Computed values

At the ωB97X-D3(BJ) level, Cu(acac)2 + O → Cu(CH3C(O)CHC(CH2)O)(acac) + OH in the gas phase (acac: acetylacetonate) shows a reaction entropy at 298 K and 1 bar of 28.5 J/(mol K) and a zero-point contribution to the reaction enthalpy of -12.7 kJ/mol. According to ωB97X-D3(BJ), the gas-phase abstraction Rh(MeCp)(chd) + F → Rh(cyclo[CH2CHCHCHCHCH])(MeCp) + HF (chd: 1,3-cyclohexadiene) has a reaction entropy at 298 K and 1 bar of 29.7 J/(mol K) and a zero-point contribution to the reaction enthalpy of -11.2 kJ/mol. According to ωB97X-D3(BJ), the gas-phase abstraction Ti(N(CH3)2)3Cp + CH3 → Ti(CH3NCH2)(N(CH3)2)2Cp + CH4 has a reaction entropy at 298 K and 1 bar of -2.0 J/(mol K) and a zero-point contribution to the reaction enthalpy of 6.2 kJ/mol. According to ωB97X-D3(BJ), the homogeneous gas-phase step Ir(Me-amd)(CO)2 + NH2 ⟶ Ir(CH3NC(CH2)NCH3)(CO)2 + NH3, with Me-amd = N,N'-dimethylacetamidinate (Me-amd: N,N'-dimethylacetamidinate) has a reaction entropy at 298 K and 1 bar of -4.5 J/(mol K) and a zero-point contribution to the reaction enthalpy of 4.5 kJ/mol. At the ωB97X-D3(BJ) level, the gas-phase ligand exchange TaHI4 + AlH3 → TaH2I3 + AlH2I shows a reaction entropy at 298 K and 1 bar of 24.2 J/(mol K) and a zero-point contribution to the reaction enthalpy of 5.2 kJ/mol. At the ωB97X-D3(BJ) level, the gas-phase protolysis RhCp(CO)2 + PH3 → Rh(PH2)(CO)2 + CpH shows a reaction entropy at 298 K and 1 bar of 32.2 J/(mol K) and a zero-point contribution to the reaction enthalpy of 3.6 kJ/mol. According to ωB97X-D3(BJ), Pt(CH2CHCH2)2 + CH4 → PtH(CH2CHCH2)2(CH3) (gas phase, oxidative addition) (remark: a species has a lower, rearranged form) has a reaction entropy at 298 K and 1 bar of -134.4 J/(mol K) and a zero-point contribution to the reaction enthalpy of 6.3 kJ/mol. According to ωB97X-D3(BJ), the gas-phase abstraction Ta(CH3)3Cl2 + Br → Ta(CH2)(CH3)2Cl2 + HBr has a reaction entropy at 298 K and 1 bar of 40.3 J/(mol K) and a zero-point contribution to the reaction enthalpy of -18.4 kJ/mol.